Computed values

Within DFT-LDA, Na3SeO4H (space group P-43m) is found to have a harmonic average of the effective mass of holes over crystal directions of 1.315 mₑ.
As₂Mg (space group I4₁22, tetragonal) was studied in HLE17, where its harmonic average of the effective mass of holes over crystal directions equals 0.461 mₑ.
BrF₂IO₂Pb₄ (space group Cmm2, orthorhombic) was studied in HSEsol, where its harmonic average of the effective mass of holes over crystal directions equals 1.159 mₑ, its arithmetic mean of the Voigt and Reuss shear moduli equals 18.53 GPa, its Hill-averaged Young's modulus equals 47.78 GPa, its Γ-point frequency of the computational cell's topmost phonon branch equals 443.0 1/cm, its energy of mixing ΔE_mix (reference states: Pb₂OFI and Pb₂OFBr, both in space group Cmme) equals 4.465 meV per atom and its ν_VRH equals 0.289.
BaBeHSb (space group P3m1, trigonal) was studied in LAK, where its harmonic average of the effective mass of holes over crystal directions equals 0.402 mₑ.
Ga₂Sb₂SeTe₅ (space group Cm, monoclinic) was studied in DFT-LDA, where its harmonic average of the effective mass of holes over crystal directions equals 0.492 mₑ.
Within r²SCAN, AlCaCl₂F₄In (space group C2, monoclinic) is found to have a harmonic average of the effective mass of holes over crystal directions of 1.143 mₑ, a Γ-point frequency of the computational cell's topmost phonon branch of 622.8 1/cm and an energy of mixing ΔE_mix (reference states: CaInAlF₆ and CaInAlCl₆, both in space group P312) of -28.99 meV per atom.
RbCdYF6 (space group P312) was studied in r²SCAN (remark: doubtful), where its harmonic average of the effective mass of holes over crystal directions equals 8.476 mₑ.
Within r²SCAN, Ag₂HfTe₄Zn (space group I4̄2m, tetragonal) is found to have a harmonic average of the effective mass of holes over crystal directions of 0.888 mₑ.
Within r²SCAN, K₂S₄SnTh (space group P2/m, monoclinic) is found to have a harmonic average of the effective mass of holes over crystal directions of 0.602 mₑ and a Γ-point frequency of the computational cell's topmost phonon branch of 288.7 1/cm.
Within GGA-PBEsol, GaInLu₃N₅ (space group Imm2, orthorhombic) is found to have a harmonic average of the effective mass of holes over crystal directions of 0.378 mₑ.
In₂SSeTe (space group Cc, monoclinic) was studied in PBEsol+D3(BJ) (remark: doubtful: it relaxed to a cell whose proportions differ from the given one's by over 8%), where its harmonic average of the effective mass of holes over crystal directions equals 0.463 mₑ.
Within optPBE-vdW, Na₂S₂Se₂SiZn (space group C2, monoclinic) (remark: doubtful) is found to have a harmonic average of the effective mass of holes over crystal directions of 0.640 mₑ.